Calculated properties

crystal & symmetry & functional & result \\
\hline
Ba$_{2}$LaCu$_{3}$O$_{6}$ & P4/mmm & HSE06 hybrid DFT & calculated band gap 2.16 eV \\
Mn$_{13}$Al$_{4}$Sb$_{2}$Si$_{2}$O$_{28}$ & C2/m & r2SCAN+U & magnetic moment per atom 0.10 μ_B/atom \\
CrB-type YbSi & Cmcm & r2SCAN meta-GGA & plasma energy ħω_p 2.71 eV; root-mean-square Fermi velocity 2.55 ×10⁵ m/s; product of resistivity and mean free path 18.6 ×10⁻¹⁶ Ω m²; lowest plasma frequency ω$_{p}$ 2.28 eV; largest principal value of ω$_{p}$ 3.35 eV; resistivity–mean free path product along the best axis 13.6 ×10⁻¹⁶ Ω m² \\
AgPdP$_{2}$O$_{7}$ & C2 & r2SCAN meta-GGA & B$_{0}$ 115 GPa \\
NaHgMnCl$_{6}$ & C2/c & r2SCAN+U+rVV10 & volume 24.3 Å3/atom \\
CuMg$_{2}$GaSe$_{4}$ & I-42m & r2SCAN shifted to the HSE06 gap & calculated energy difference ΔE (absorption onset minus band gap) 0.09 eV; photon energy hν at the 10 per micron onset of direct absorption 2.99 eV; α$_{direct}$ at λ = 589 nm 0.00 per μm; theoretical maximum power conversion efficiency of a 0.5 μm thick solar cell from direct absorption 16.0 % \\
YCuGa & Pnma & r2SCAN meta-GGA & plasma energy ħω_p 3.66 eV; root-mean-square Fermi velocity 4.42 ×10⁵ m/s; product of resistivity and mean free path 17.4 ×10⁻¹⁶ Ω m²; lowest plasma frequency ω$_{p}$ 3.35 eV; largest principal value of ω$_{p}$ 4.20 eV; resistivity–mean free path product along the best axis 13.6 ×10⁻¹⁶ Ω m² \\
C2H5Cd2N5O8S2 & P-1 & r2SCAN+SOC & valence-band spin-splitting energy 0.00 meV; linear-in-k valence-band spin-splitting parameter 0.00 eV Å; conduction-band spin splitting 0.00 meV; CB spin-splitting coefficient α 0.00 eV Å \\